First-principles data

crystal & system & method & remark & result \\
\hline
F-covered Si(111) with one adatom bound to each topmost Si & etch step (*Si)3SiF + MeOH(g) → (*Si)3Si(OCH3) + HF(g) (MeOH replacing F), 1.15 nm² slab model & transition-state theory on RPBE//r²SCAN+rVV10 & r2SCAN+rVV10 missed its lab check on barriers & log10 of the rate of crossing the barrier in s⁻¹ (from the gas at 1 Torr, per free site, 25 °C) -20.9; log10 of the rate of crossing the barrier in s⁻¹ (from the gas at 1 Torr, per free site, 250 °C) -11.5; log10 of the rate of crossing the barrier in s⁻¹ (from the gas at 1 Torr, per free site, 600 °C) -6.3 \\
InGaZnO4 in a low-density amorphous state at 5.53 g/cm³ & Ga atom (bonded to 4 O at 1.82 to 1.85 Å), non-defective cell, melt-quench realization 3 & r²SCAN & such values missed their lab check; a learned potential made the glass & quadrupole coupling C_Q of ⁷¹Ga 11.5 MHz; field-gradient asymmetry η 0.75 \\
surface reaction MoOCl4_ads → MoOCl3_ads + Cl_ads on Mo(110) with 5.3 × 10¹⁴ cm⁻² of preadsorbed NH & lateral cell area: 1.12 nm² & harmonic transition-state theory on RPBE//rev-vdW-DF2 & the layer rearranges into a higher form than its reference, and a lower one may exist; no saddle, as the path falls straight to the products; may be too fast, as any rise to the separated fragments isn't counted & log10 of the reaction probability per collision from the gas (300 °C, if the layer doesn't block it) 0.0 \\
amorphous In-Ga-Zn oxide (In:Ga:Zn = 1:3:6) & O atom (bonded to 4 Zn; 2.97 Å from the defect) at interstitial H (charge +1; as a hydroxyl; nearest metals Zn at 2.4 Å, Zn at 2.5 Å, Zn at 2.5 Å, Zn at 2.6 Å and Ga at 2.8 Å) & r²SCAN & not checked against measurements; a learned potential made the glass; without the cell's charged background, about 0.2 eV higher per unit of positive charge; with the core hole its sign may differ & initial-state O 1s binding-energy shift (relative to its element's mean in the defect-free film) 0.05 eV; initial-state O 1s binding-energy shift (relative to the same atom without the defect) 0.23 eV \\
β-Si3N4(0001) with 6.0 OH and 6.0 NH per nm², carrying the product of Ru(dmbd)(CO)3 → Ru(dmbd)(CO)2* + CO & reaction Ru(dmbd)(CO)2* + H2 → Ru(dmbd)(CO)2(H2) (which leaves the surface), 1.50 nm² cell, gas at 10 Pa & transition-state theory on optB88-vdW//r²SCAN+rVV10 & not checked against measurements; the saddle may be that of another motion; the slab has a lower form & Arrhenius activation energy of the reaction from the adsorbed state (250 °C) 0.48 eV; log10 of the rate constant of the reaction from the adsorbed state in s⁻¹ (250 °C) 7.8; log10 of the reverse rate constant in s⁻¹ (250 °C) 9.3; log10 of the reaction probability per collision (250 °C) -4.8 \\
Ir(O)H2⁻ + O dissociation channel of isolated IrO2H2⁻ & - & ωB97M-V//ωB97X-D3(BJ) & not checked against measurements; a ground state's spin is unsure & dissociation energy at 0 K 4.30 eV \\
amorphous In-Ga-Zn-O (In:Ga:Zn = 5:1:3) & In atom (bonded to 6 O at 2.14 to 2.45 Å), non-defective cell, melt-quench realization 4 & HSE06 on r²SCAN geometries & such values missed their lab check, which had only other elements; a learned potential made the glass & quadrupole coupling C_Q of ¹¹⁵In -89 MHz \\
BCl3 + SiH3N(CH3)2 → BCl2N(CH3)2 + SiH3Cl (gas-phase ligand exchange) & - & PBE0-D3(BJ)//ωB97X-D3(BJ) & not checked against measurements & activation enthalpy at 298 K (from separated reactants, singlet path) -31.5 kJ/mol \\